Simulation summary

Au2ScAsSe4 [I-4]
functional: PET-OMat-S (machine-learned potential)
lowest optical phonon frequency at Γ (imaginary shown as negative): -29.64 1/cm

ZrCo<sub>6</sub>Pt<sub>4</sub>Si<sub>2</sub> [P-6m2]
functional: PET-OMat-S (machine-learned potential)
lowest optical phonon frequency at Γ (imaginary shown as negative): -84.84 1/cm

Ti<sub>2</sub>ReIr<sub>2</sub>CoAl<sub>2</sub> [P-4m2]
functional: r2SCAN
lowest optical phonon frequency at Γ (imaginary shown as negative): 123.6 1/cm

HfMnPd<sub>6</sub> [P4/mmm]
functional: PBEsol
lowest optical phonon frequency at Γ (imaginary shown as negative): 106.0 1/cm

Ta<sub>2</sub>Ru<sub>2</sub>SiGe [Pm]
functional: MACE-MPA-0 (machine-learned potential)
lowest optical phonon frequency at Γ (imaginary shown as negative): 77.38 1/cm

Sn<sub>3</sub>CdS<sub>4</sub> [Pm-3m]
functional: PET-OMat-S (machine-learned potential)
lowest optical phonon frequency at Γ (imaginary shown as negative): -44.72 1/cm

MoAlGe [I4mm]
functional: PET-OMat-S (machine-learned potential)
lowest optical phonon frequency at Γ (imaginary shown as negative): 195.9 1/cm

Sr<sub>2</sub>AsCl [R-3m]
functional: PBEsol
lowest optical phonon frequency at Γ (imaginary shown as negative): 86.34 1/cm